{"compound": "amorphous HfO2 with 6.7 OH per nm²", "system": "inhibitor layer of 1,2,4-triazole (bound by triazole + OH* → C2H2N3* + H2O), 1.19 nm² cell", "method": "HSE06-D3(BJ)//r2SCAN+rVV10", "remark": "r2SCAN+rVV10 missed its lab check on layers' densities and losses; one patch of a glass that a learned potential made", "reaction energy per added molecule (from 0 to 0.8 per nm²) [eV]": -0.56, "reaction energy per added molecule (from 0.8 to 1.7 per nm²) [eV]": -0.65, "reaction energy per added molecule (from 1.7 to 2.5 per nm²) [eV]": -0.20, "reaction energy per added molecule (from 2.5 to 3.3 per nm²) [eV]": -0.51, "reaction energy per added molecule (from 3.3 to 4.2 per nm²) [eV]": -0.19, "reaction energy per added molecule (from 4.2 to 5 per nm²) [eV]": 0.74}
{"compound": "Si(100)-(2×1):H with one H per dimer atom", "system": "inhibitor layer of 3-hexyne (bound by hexyne + H* → C6H11*), 1.18 nm² cell", "method": "ωB97M-V//r2SCAN+rVV10", "remark": "r2SCAN+rVV10 missed its lab check on layers' densities and losses; this layer may not form", "reaction energy per added molecule (from 0 to 0.8 per nm²) [eV]": -2.11, "reaction energy per added molecule (from 0.8 to 1.7 per nm²) [eV]": -2.25, "reaction energy per added molecule (from 1.7 to 2.5 per nm²) [eV]": -2.30, "reaction energy per added molecule (from 2.5 to 3.4 per nm²) [eV]": -1.95, "reaction energy per added molecule (from 3.4 to 4.2 per nm²) [eV]": -0.60}
{"compound": "pristine Cu(111)", "system": "ordered monolayer of the phosphonic acid C6H7O3P (R-PO(OH)2 → RPO3* + H2, R = phenyl)", "method": "r2SCAN+rVV10 on rev-vdW-DF2 geometries", "remark": "not checked against measurements; a small difference, which magnifies errors; at one density or more, includes a rearrangement of the surface; at one density or more, without spin, though the layer may be magnetic", "reaction energy per added molecule (on going from 4.55 to 5.21 per nm², negative if favourable) [eV]": 5.8}
{"compound": "bare Mo(110)", "system": "ordered monolayer of the carboxylic acid C7H6O2 (R-COOH → RCOO* + ½ H2, R = phenyl)", "method": "BEEF-vdW on rev-vdW-DF2 geometries", "remark": "not checked against measurements; a small difference, which magnifies errors; at one density or more, a carboxylate has bent over, and binds through its carbon too", "reaction energy per added molecule (on going from 3.58 to 4.09 per nm², negative if favourable) [eV]": -1.5, "reaction energy per added molecule (on going from 4.09 to 4.77 per nm², negative if favourable) [eV]": -2.3}
{"compound": "unmodified TiN (100) surface", "system": "ordered monolayer of the carboxylic acid C13H26O2 (R-COOH → RCOO* + ½ H2, R = dodecyl)", "method": "BEEF-vdW on rev-vdW-DF2 geometries", "remark": "not checked against measurements; a small difference, which magnifies errors", "reaction energy per added molecule (on going from 3.20 to 3.74 per nm², negative if favourable) [eV]": -3.6, "reaction energy per added molecule (on going from 3.74 to 4.48 per nm², negative if favourable) [eV]": -3.0}
{"compound": "bare W(110) surface", "system": "inhibitor layer of butylamine (bound by BuNH2 → C4H10N* + ½ H2), 1.48 nm² cell", "method": "optB88-vdW//r2SCAN+rVV10", "remark": "r2SCAN+rVV10 missed its lab check on layers' densities and losses; this form may be reached only by further steps", "reaction energy per added molecule (from 4 to 4.7 per nm²) [eV]": -1.44, "reaction energy per added molecule (from 4.7 to 5.4 per nm²) [eV]": -1.57, "reaction energy per added molecule (from 5.4 to 6.1 per nm²) [eV]": -0.94, "reaction energy per added molecule (from 6.1 to 6.7 per nm²) [eV]": 1.32}
{"compound": "bare Ru(0001) surface", "system": "inhibitor layer of butanethiol (bound by BuSH → C4H9S* + ½ H2), 1.57 nm² cell", "method": "rev-vdW-DF2//r2SCAN+rVV10", "remark": "r2SCAN+rVV10 missed its lab check on layers' densities and losses", "reaction energy per added molecule (from 0 to 0.6 per nm²) [eV]": -2.64, "reaction energy per added molecule (from 0.6 to 1.3 per nm²) [eV]": -2.56, "reaction energy per added molecule (from 1.3 to 1.9 per nm²) [eV]": -2.50, "reaction energy per added molecule (from 1.9 to 2.5 per nm²) [eV]": -2.46, "reaction energy per added molecule (from 2.5 to 3.8 per nm²) [eV]": -2.17, "reaction energy per added molecule (from 3.8 to 4.4 per nm²) [eV]": -2.06}
{"compound": "clean alpha-Al2O3 (0001)", "system": "ordered monolayer of the sulfonic acid C6H6O3S (R-SO3H → RSO3* + H*, R = phenyl, H* on a surface anion)", "method": "r2SCAN+rVV10 on rev-vdW-DF2 geometries", "remark": "not checked against measurements; a small difference, which magnifies errors; at one density or more, includes a rearrangement of the surface", "reaction energy per added molecule (on going from 3.41 to 5.11 per nm², negative if favourable) [eV]": -2.4}
{"compound": "β-Si3N4(0001) with 6.0 OH and 6.0 NH per nm²", "system": "ordered monolayer of the silanetriol C6H8O3Si (O-H* + R-Si(OH)3 → O-Si(OH)2R* + H2O, R = phenyl)", "method": "BEEF-vdW on rev-vdW-DF2 geometries", "remark": "not checked against measurements; the silanes aren't cross-linked; a small difference, which magnifies errors", "reaction energy per added molecule (on going from 2.00 to 4.00 per nm², negative if favourable) [eV]": 0.1}
{"compound": "pristine (101) face of TiO2 in the anatase structure", "system": "ordered monolayer of the amine C4H11N (R-NH2 → RNH2*, R = butyl)", "method": "rev-vdW-DF2", "remark": "not checked against measurements; a small difference, which magnifies errors", "reaction energy per added molecule (on going from 2.58 to 3.45 per nm², negative if favourable) [eV]": -1.4, "reaction energy per added molecule (on going from 3.45 to 5.17 per nm², negative if favourable) [eV]": -1.2}
{"compound": "(0001) face of α-quartz (SiO2) carrying 9.7 geminal silanol groups per square nanometre", "system": "ordered monolayer of the silanetriol C12H12O3Si (O-H* + R-Si(OH)3 → O-Si(OH)2R* + H2O, R = biphenyl-4-yl)", "method": "BEEF-vdW on rev-vdW-DF2 geometries", "remark": "not checked against measurements; the silanes aren't cross-linked; a small difference, which magnifies errors; at one density or more, includes a rearrangement of the surface", "reaction energy per added molecule (on going from 3.25 to 4.87 per nm², negative if favourable) [eV]": 1.0}
{"compound": "pristine Co(0001)", "system": "ordered monolayer of the carboxylic acid C13H26O2 (R-COOH → RCOO* + ½ H2, R = dodecyl)", "method": "r2SCAN+rVV10 on rev-vdW-DF2 geometries", "remark": "not checked against measurements; a small difference, which magnifies errors", "reaction energy per added molecule (on going from 3.81 to 4.76 per nm², negative if favourable) [eV]": -2.1, "reaction energy per added molecule (on going from 4.76 to 5.44 per nm², negative if favourable) [eV]": -2.1}